tetragonal hafnia, Hf-site Al; r²SCAN; off-centre displacement of the Al atom at charge +1: 0.29 Å